{"compound": "Cu4OS", "space_group": "P-43m, #215", "method": "PBEsol", "remark": "doubtful", "elastic constant C11 [GPa]": 82.72, "elastic constant C12 [GPa]": 74.56}